PBEsol on HSE06 geometries gives a Ga dangling bond (backed by three N) (charge -1; 0.2 Å into the Al0.25Ga0.75N from the interface at the metal face (0001) of Al0.25Ga0.75N; nearest its centre are Ga at 0.0 Å, N at 2.2 Å and N at 2.2 Å) in a stack of SiO2 on the polar planes of Al0.25Ga0.75N (remark: atoms' shifts narrowly missed their lab check; one small model of the interface) an initial-state Ga 2p binding-energy shift caused by the defect (one atom 0.0 Å from the defect's centre) of -1.04 eV, an initial-state N 1s binding-energy shift caused by the defect (one atom 2.2 Å from the defect's centre, the lower in value of 2 sorts there) of -1.00 eV, an initial-state N 1s binding-energy shift caused by the defect (one atom 2.2 Å from the defect's centre, the higher in value of 2 sorts there) of -0.91 eV, an initial-state N 1s binding-energy shift caused by the defect (one atom 2.3 Å from the defect's centre) of -0.82 eV, an initial-state O 1s binding-energy shift caused by the defect (one atom 3.1 Å from the defect's centre) of -0.40 eV and an initial-state Al 2p binding-energy shift caused by the defect (one atom 3.1 Å from the defect's centre) of -0.59 eV.
PBEsol on HSE06 geometries gives an O vacancy (charge +2; 6.0 Å into the β-Ga2O3 from the interface; nearest its centre are Ga at 2.2 Å, Ga at 2.3 Å and Ga at 2.3 Å) in a stack of β-Ga2O3(-201) capped with amorphous Al2O3 (remark: atoms' shifts narrowly missed their lab check; one small model of the interface; the glass has partly ordered) an initial-state Ga 2p binding-energy shift caused by the defect (one atom 2.2 Å from the defect's centre) of 0.91 eV, an initial-state Ga 2p binding-energy shift caused by the defect (mean over 2 atoms 2.3 Å from the defect's centre) of 0.92 eV, an initial-state O 1s binding-energy shift caused by the defect (mean over 3 atoms 2.5 Å from the defect's centre) of 0.92 eV, an initial-state O 1s binding-energy shift caused by the defect (mean over 2 atoms 2.8 Å from the defect's centre) of 0.64 eV, an initial-state O 1s binding-energy shift caused by the defect (mean over 2 atoms 2.9 Å from the defect's centre, the lower in value of 2 sorts there) of 0.28 eV and an initial-state O 1s binding-energy shift caused by the defect (mean over 2 atoms 2.9 Å from the defect's centre, the higher in value of 2 sorts there) of 0.64 eV.
PBEsol on HSE06 geometries gives an N vacancy (charge -1; 3.9 Å into the GaN from the interface at the Ga face (0001) of GaN; nearest its centre are Ga at 1.8 Å, Ga at 1.8 Å and Ga at 1.9 Å) in a stack of SiO2 on the polar planes of GaN (remark: atoms' shifts narrowly missed their lab check; one small model of the interface) an initial-state Ga 2p binding-energy shift caused by the defect (one atom 1.8 Å from the defect's centre, the lower in value of 2 sorts there) of -0.22 eV, an initial-state Ga 2p binding-energy shift caused by the defect (one atom 1.8 Å from the defect's centre, the higher in value of 2 sorts there) of -0.11 eV, an initial-state Ga 2p binding-energy shift caused by the defect (one atom 1.9 Å from the defect's centre, the lower in value of 2 sorts there) of -0.35 eV, an initial-state Ga 2p binding-energy shift caused by the defect (one atom 1.9 Å from the defect's centre, the higher in value of 2 sorts there) of -0.29 eV, an initial-state N 1s binding-energy shift caused by the defect (one atom 2.9 Å from the defect's centre) of -0.28 eV and an initial-state N 1s binding-energy shift caused by the defect (one atom 3.0 Å from the defect's centre) of -0.18 eV.
PBEsol on HSE06 geometries gives an N vacancy (charge -1; 6.0 Å into the GaN from the interface at the N face (000-1) of GaN; nearest its centre are Ga at 1.8 Å, Ga at 1.8 Å and Ga at 1.8 Å) in a stack of Si3N4 on the polar planes of GaN (remark: atoms' shifts narrowly missed their lab check; one small model of the interface) an initial-state Ga 2p binding-energy shift caused by the defect (mean over 4 atoms 1.8 Å from the defect's centre) of -0.33 eV, an initial-state N 1s binding-energy shift caused by the defect (one atom 3.0 Å from the defect's centre) of -0.16 eV, an initial-state N 1s binding-energy shift caused by the defect (mean over 2 atoms 3.1 Å from the defect's centre, the lower in value of 2 sorts there) of -0.30 eV, an initial-state N 1s binding-energy shift caused by the defect (mean over 2 atoms 3.1 Å from the defect's centre, the higher in value of 2 sorts there) of -0.25 eV, an initial-state Ga 2p binding-energy shift caused by the defect (one atom 3.1 Å from the defect's centre) of -0.37 eV and an initial-state N 1s binding-energy shift caused by the defect (mean over 3 atoms 3.2 Å from the defect's centre) of -0.49 eV.